Simulation summary

compound	space group	system	functional	remark	result
B2 VRu	Pm-3m	Au substituting for V, 1 in 16	DFT-HSE06	-	density of states within about 0.4 eV of the Fermi level 0.707 states/eV per atom
nickel gallium arsenide (Ni₉Ga₂As)	No. 123	neutral vacant Ni site (Va_Ni) (site 4 of 4), 48-atom cell	DFT-PBEsol	-	density of states within about 0.4 eV of the Fermi level 0.934 states/eV per atom; spin polarisation near the Fermi level -8.66 %; net spin moment of the cell 2.72 μB; largest spin moment on one atom 0.158 μB
scandium zirconium telluride (ScZrTe)	No. 129	-	mBEEF	-	density of states within about 0.4 eV of the Fermi level 0.657 states/eV per atom
intermetallic Pd₂NiSn₄	No. 166	-	MS-PBEl	-	density of states within about 0.4 eV of the Fermi level 0.371 states/eV per atom
tantalum tungsten molybdenum selenide (TaWMo₂Se₈)	No. 44	-	rMS-RPBEl	-	density of states within about 0.4 eV of the Fermi level 0.271 states/eV per atom
Sn₂GeSi	No. 6	neutral vacant Sn site (Va_Sn) (site 3 of 6), 24-atom cell	DFT-PBEsol	doubtful	density of states within about 0.4 eV of the Fermi level 0.263 states/eV per atom
intermetallic Y₂CuAl₇	No. 99	-	optPBE-vdW	-	density of states within about 0.4 eV of the Fermi level 0.375 states/eV per atom
intermetallic ScTi₂Fe₃	No. 123	vanadium-on-Ti substitution, 1 in 8	DFT-r2SCAN	-	density of states within about 0.4 eV of the Fermi level 0.511 states/eV per atom
YSc2ZrSb2	I4mm	-	TM	-	density of states within about 0.4 eV of the Fermi level 1.023 states/eV per atom
lithium copper rhodium oxide (Li₂CuRhO₄)	No. 10	-	DFT-r2SCAN	-	density of states within about 0.4 eV of the Fermi level 0.342 states/eV per atom; spin polarisation near the Fermi level -9.10 %; largest spin moment on one atom 0.435 μB
tin silicide (SnSi₃)	No. 156	-	DFT-PBEsol	-	density of states within about 0.4 eV of the Fermi level 0.135 states/eV per atom
intermetallic CaLa₂Zn	No. 123	neutral vacant La site (Va_La), 32-atom cell	DFT-HSE06	-	density of states within about 0.4 eV of the Fermi level 0.779 states/eV per atom
intermetallic CaLaAuZn	No. 216	Cu-on-Au substitution (Cu_Au), 1 in 8	DFT-HSE06	-	density of states within about 0.4 eV of the Fermi level 0.576 states/eV per atom
silver gallium sulfide (Ag₂GaS₃)	No. 9	-	HISS	-	density of states within about 0.4 eV of the Fermi level 0.409 states/eV per atom
Y₈SnSb₃Te₄	No. 166	Lu-on-Y substitution (Lu_Y) (next to 2 Sb, 1 Sn and 3 Te), 6.25% Lu	optB88-vdW	-	density of states within about 0.4 eV of the Fermi level 0.352 states/eV per atom
intermetallic BaCuSn	No. 187	neutral Cu antisite on the Sn site (Cu_Sn), 24-atom cell	DFT-HSE06	-	density of states within about 0.4 eV of the Fermi level 0.408 states/eV per atom